Calculated properties

## eta-Hf<sub>3</sub>N<sub>2</sub>, -2% [0001] uniaxial strain
MACE-MPA-0 (machine-learned potential) results
strain energy: 5.203 meV per atom
uniaxial normal stress (compression negative): -6.080 GPa